compound	symmetry	system	functional	result
ScHfAu2Ga2	P-6m2	(0001) surface, ending in half a plane of Sc over Au	DFT (r2SCAN)	vacuum work function 2.66 eV
Ta₂Sb₂S₇	Imm2	fluorine incorporated on the sulfur sublattice, Wyckoff position 4d (0, 0.31, 0.18), growth conditions most favorable for the defect	r²SCAN+rVV10 with HSE06 band edges	charge-state +1 formation energy (EF at the VB maximum) 0.98 eV; charge-state -1 formation energy (EF at the VB maximum) 0.94 eV
ZnBeTe₂	Pmn2₁	manganese incorporated on the zinc sublattice	r²SCAN+rVV10 with HSE06 band edges	zero-phonon line energy E_ZPL for capture of a hole by the defect with charge -1 2.38 eV; structural relaxation energy after a defect of charge -1 captures a hole 0.06 eV; luminescence band maximum for radiative capture of a hole by the defect with charge -1 2.32 eV; full width at half maximum of the emission band at 300 K for hole capture at charge -1 0.13 eV
CuInTeS	Cc	(1 1 0) surface, top layer Cu, then S, from the bulk band edges	r²SCAN+rVV10	conduction band minimum below the vacuum level 4.82 eV
SrCaNi(PO4)2	P-1	(01-1) surface, ending in 2 O over O	r²SCAN+U	E_surf 0.49 J m-2
Cu2HgSiSe3S	Cm	Se vacancy, site 2a at 0.64 0 0.21, in the growth that favours it most	r²SCAN with HSE06 band edges	charge-state +2 formation energy (EF at the VB maximum) 1.20 eV; charge-state +1 formation energy (EF at the VB maximum) 2.14 eV; charge-state 0 formation energy (EF at the VB maximum) 1.38 eV; charge-state -1 formation energy (EF at the VB maximum) 2.32 eV; charge-state -2 formation energy (EF at the VB maximum) 3.71 eV
TiPdGe	Pnma	(2 1 0) surface, top layer Ge, then Ti	DFT (r2SCAN)	half the trace of the surface stress tensor (tensile positive) 1.9 N/m
Sr₂SnO₄ (distrontium stannate)	Cmce	(0 1 0) surface, top layer O, then Sr	DFT (r2SCAN)	shift of the outer O atoms toward the vacuum, relative to the slab midplane 0.01 Å